When chlorine on the oxygen site (ClO) in C6H4Ag2N2O5 [P2_1/c, no. 14] (defect on 4e at 0.18, 0.52, 0.25, at the chemical potentials of the phases the host would decompose to) is calculated with r2SCAN+rVV10 with HSE06 band edges (remark: further charges may be stable), the formation energy with Fermi level in mid gap is 1.09 eV.
We ran r2SCAN with HSE06 band edges on an antimony antisite on the titanium site (SbTi) in TiScSbO6 [P-31c, no. 163] (in the growth limit that most favours this defect) (remark: further charges may be stable) and found that its formation energy with Fermi level in mid gap is -0.79 eV.
When gadolinium on the hafnium site (GdHf) in HfTl2Se3 [P2_1/m, no. 11] (in the growth limit that most favours this defect) is calculated with r2SCAN+rVV10 with HSE06 band edges, the formation energy with Fermi level in mid gap is -0.40 eV.
When aluminum on the tin site (AlSn) in Sn9TiO20 [C2/m, no. 12] (Wyckoff 2c, x = 0, y = 0, z = 0.5, in the chemical potential limit that most favors the defect) is calculated with r2SCAN with HSE06 band edges (remark: further charges may be stable), the formation energy with Fermi level in mid gap is 1.38 eV.
When fluorine on the oxygen site (FO) in Ba4O3 [P-43m, no. 215] (in the growth limit that most favours this defect) is calculated with r2SCAN+rVV10 with HSE06 band edges, the formation energy with Fermi level in mid gap is 0.22 eV.
When Nb on Hf's site in Y2Hf2O5Se2 [I4/mmm] (in the growth that favours it most) is calculated with r2SCAN with HSE06 band edges (remark: further charges may be stable), the formation energy with Fermi level in mid gap is 0.99 eV.
When a native niobium interstitial (Nb(i)) in ferroelectric LN [R3c, no. 161] (in the growth limit that most favours this defect) is calculated with r2SCAN with HSE06 band edges, the formation energy with Fermi level in mid gap is -4.79 eV.
When tin on the indium site (SnIn) in corundum-type indium sesquioxide [R-3c, no. 167] (in the growth limit that most favours this defect) is calculated with r2SCAN with HSE06 band edges (remark: further charges may be stable; Its formation energy is below zero at every Fermi level, so either the crystal takes up this defect in bulk, or a competing phase that would limit it isn't listed), the formation energy with Fermi level in mid gap is -1.78 eV.
We ran r2SCAN with HSE06 band edges on Cl on O's site in scheelite LuNbO4 [I41/a] (in the growth that favours it most) and found that its formation energy with Fermi level in mid gap is 1.15 eV.
When Mn on Be's site in SrBe2N2 [I4/mcm] (in the growth that favours it most) is calculated with r2SCAN with HSE06 band edges (remark: further charges may be stable), the formation energy with Fermi level in mid gap is 1.51 eV.
When Nb on Hf's site in SrHfO3 [Pnma] (in the growth that favours it most) is calculated with r2SCAN with HSE06 band edges (remark: further charges may be stable), the formation energy with Fermi level in mid gap is -1.05 eV.
When potassium on the barium site (KBa) in double perovskite ScBa2SbO6 (in the growth limit that most favours this defect) is calculated with r2SCAN with HSE06 band edges (remark: further charges may be stable), the formation energy with Fermi level in mid gap is -0.71 eV.
When a tin antisite on the gallium site (SnGa) in SnGa4O7 [Pmn2_1, no. 31] (4b (0.24 0.68 0.02), allowed μi giving the lowest defect E_form) is calculated with r2SCAN with HSE06 band edges, the formation energy with Fermi level in mid gap is 0.91 eV.
When aluminum on the titanium site (AlTi) in ordered inverse spinel dizinc titanate (in the growth limit that most favours this defect) is calculated with r2SCAN with HSE06 band edges, the formation energy with Fermi level in mid gap is 0.54 eV.
We ran r2SCAN with HSE06 band edges on ruthenium on the aluminum site (RuAl) in sapphire (aluminium oxide) (in the growth limit that most favours this defect) (remark: further charges may be stable) and found that its formation energy with Fermi level in mid gap is 1.55 eV.
When Gd on Bi's site in BiCuPtS3 [P212121] (in the growth that favours it most) is calculated with r2SCAN with HSE06 band edges, the formation energy with Fermi level in mid gap is 0.69 eV.